First-principles data

r2SCAN on HSE06 geometries gives B on Mg's site next to Li on Mg's site in MgO in Fm-3m (charge -1, spin 1/2, about Cs symmetry, nucleus: Mg with 6 O at 2.04 to 2.14 Å and 1 B at 2.51 Å, 2.51 Å from the atom with the most spin, mean of 2 alike) a ²⁵Mg quadrupolar coupling constant CQ of -1.60 MHz and a spin density integrated over the atom's Voronoi cell of 0.006 electrons.